DFT results

Formula; Symmetry; Case; Theory; Remark; Ionization energy [eV]
2H-tungsten ditelluride; -; atomically thin sheet, layer count 4; rev-vdW-DF2; -; 4.84
rhombohedral AlBAs2; R3m; (11-20) slab, 7.4 Å thin film; DFT-PBE; -; 5.11
Sc4GaN5; C2/m; (110) surface, 11.9 Å film; DFT-PBEsol; -; 3.57
wurtzite BP; P63mc; (10-10) surface, 13.8 Å film; DFT-PBEsol; -; 4.92
trigonal InGaAlN3; P3m1; (11-20) slab, 4.9 Å thin film; DFT-PBE; -; 5.08
rhombohedral WSSe; R3m; atomically thin sheet, 1-layer-thick film; SCAN; doubtful; 5.96
trigonal TiSiC2; P3m1; (11-20) slab, 8.1 Å thin film; DFT-PBEsol; -; 4.38
GeTe; -; (11-20) film, about 13 Å thick, with Sn for the outermost Ge; DFT-PBE; -; 4.08
germanium dioxide; -; (101) surface slab, ca. 7 Å thick, outermost oxygen exchanged for sulfur; PBE0@PBE; -; 7.17
rhombohedral In2Ga3P5; R3m; (11-20) slab, 4.0 Å thin film; rSCAN; -; 5.79
orthorhombic hafnium oxide; Pca2_1; (100) slab, 10.4 Å thin film; DFT-r2SCAN; doubtful: the cells may differ in a second way, such as a distortion that only some of them made, so their differences needn't come from the stated change; 7.49
rhombohedral HgMgTe2; R3m; (11-20) slab, 6.9 Å thin film; HSE06@PBE; -; 5.67
trigonal Mg3HgSTe3; P3m1; (11-20) slab, 8.9 Å thin film; HSE06@PBE; -; 5.88
trigonal SnGe2SeTe2; P3m1; (11-20) slab, 4.2 Å thin film; HSE06@PBE; -; 5.06
monoclinic W3S4Se2; Cm; atomically thin sheet, layer count 4; PBE+D3(BJ); doubtful; 3.80
monoclinic scandium aluminate; C2/m; (100) slab, 6.2 Å thin film; DFT-PBEsol; -; 6.63
trigonal YScAlN3; P3m1; (11-20) slab, 9.5 Å thin film; DFT-PBEsol; -; 3.21
orthorhombic BaCl2; Pnma; (001) surface, 4.7 Å film; rev-vdW-DF2; -; 7.90
tetragonal ScInN2; P4/mmm; (110) slab, 11.5 Å thin film; DFT-HSE06; doubtful: the step to a band edge, which was taken from another method's bands, may not hold here; 4.33
hexagonal indium monotelluride; P6_3/mmc; atomically thin sheet, 1-layer-thick film; PBE+D2; -; 5.47
monoclinic In3GaTe2Se2; Cm; atomically thin sheet, 1-layer-thick film; PBE0@PBE; doubtful; 6.43
Au2O3; Fdd2; (010) surface, 12.8 Å film; DFT-PBEsol; -; 6.54
monoclinic SnPtS2Se2; P2/m; atomically thin sheet, 1-layer-thick film; DFT (LDA); -; 6.12
rhombohedral CaHfO2F2; R3m; (11-20) slab, 3.7 Å thin film; HSE06@PBE; -; 7.42